Computed values

Formula & Space group & Case & Theory & Result \\
\hline
ordered Zn0.5Cd0.5Se0.25Te0.75 & No. 160 & - & PBE & enthalpy of formation -0.49 eV per atom \\
T1-phase NbNaO3 & - & -4.5% equibiaxial strain in (001), other strain components zero & PBEsol & orientationally averaged effective hole mass (harmonic average) 1.710 mₑ; ΔE vs. the undeformed cell 52.91 meV atom⁻¹; avg. in-plane stress (+ = tension) -17.45 GPa \\